With HSE06, we obtain for RhPt4Al5 (P4/m) a computed electronic band gap of 0.0 eV.